formula, case, functional, remark, result
pristine W(110), "reaction nPrCOOH → C4H7O* + O* + H* (in which further bonds part too; nPrCOOH = butanoic acid), lateral cell area 1.13 nm², under 10 Pa of gas", transition-state theory on rev-vdW-DF2//r²SCAN+rVV10, this method missed its lab check on sticking probabilities; other bonds change too; the adsorbed molecule has a nearly broken bond; with estimated vibrations, "log10 of the site-normalised net rate (s⁻¹) at 150 °C, parallel reactions not considered 4.4; log10 of the site-normalised net rate (s⁻¹) at 250 °C, parallel reactions not considered 4.4; log10 of the site-normalised net rate (s⁻¹) at 350 °C, parallel reactions not considered 4.4; log10 of the site-normalised net rate (s⁻¹) at 450 °C, parallel reactions not considered 4.3"
a-SiO2 (4.1 OH/nm²), "reaction O-H* + Ru(acac)2(CO)2 → O-Ru(acac)(CO)2* + Hacac (Ru(acac)2(CO)2 = bis(acetylacetonato)dicarbonylruthenium) at a full inhibitor layer of bis(dimethylamino)dimethylsilane (bound by SiMe2(NMe2)2 + H* → SiC4H12N* + C2H7N; 2.1 per nm²), lateral cell area 1.45 nm², under 10 Pa of gas", transition-state theory on optB88-vdW//r²SCAN+rVV10, "not checked against measurements; a structure isn't fully relaxed; from a constrained structure, not a true saddle; one patch of a glass that a learned potential made; the slab has a lower form; the top may be a constrained point on the way into the layer; with estimated vibrations", "log10 of the site-normalised net rate (s⁻¹) at 150 °C, parallel reactions not considered -20.0; log10 of the site-normalised net rate (s⁻¹) at 250 °C, parallel reactions not considered -16.9; log10 of the site-normalised net rate (s⁻¹) at 350 °C, parallel reactions not considered -14.8"
a-HfO2 (6.7 OH/nm²), "reaction [C2H3O2]* + HfCl4 → Cl* + [C2H3O2]HfCl3* at a full inhibitor layer of acetic acid (bound by AcOH + OH* → C2H3O2* + H2O; 6.7 per nm²), less one molecule per cell,, lateral cell area 1.19 nm², under 10 Pa of gas", transition-state theory on optB88-vdW//r²SCAN+rVV10, "not checked against measurements; an unconfirmed saddle; in the adsorbed product the ligand only bridges to the surface; one patch of a glass that a learned potential made; the product can fall back, so it assumes a further step that takes 1 s; with estimated vibrations", "log10 of the site-normalised net rate (s⁻¹) at 150 °C, parallel reactions not considered -3.4; log10 of the site-normalised net rate (s⁻¹) at 250 °C, parallel reactions not considered -2.2; log10 of the site-normalised net rate (s⁻¹) at 350 °C, parallel reactions not considered -2.6"
amorphous Si3N4 with surface densities of 4.3 NH2 and 4.3 NH per nm², "reaction N-H* + SiMe2(nOct)(NMe2) → N-SiMe2(nOct)* + HNMe2 (SiMe2(nOct)(NMe2) = (dimethylamino)dimethyl(octyl)silane), lateral cell area 2.33 nm², under 10 Pa of gas", transition-state theory on optB88-vdW//r²SCAN+rVV10, r2SCAN+rVV10 missed its lab check on sticking probabilities; its edge-sharing tetrahedra may be unusually reactive; one patch of a glass that a learned potential made; the slab has a lower form, "log10 of the site-normalised net rate (s⁻¹) at 150 °C, parallel reactions not considered -7.3; log10 of the site-normalised net rate (s⁻¹) at 250 °C, parallel reactions not considered -6.8; log10 of the site-normalised net rate (s⁻¹) at 350 °C, parallel reactions not considered -6.5; log10 of the site-normalised net rate (s⁻¹) at 450 °C, parallel reactions not considered -6.3"